Calculated properties

Q: What does DFT-LDA give for monoclinic ordered Na0.5Li0.5CaSb0.25As0.25P0.5 [Pm, #6] (remark: doubtful: it includes the strain energy of another functional's geometry)?
A: The energy of mixing from NaLiCa2AsP and NaLiCa2SbP in the Pm structure is 1.658 meV/atom.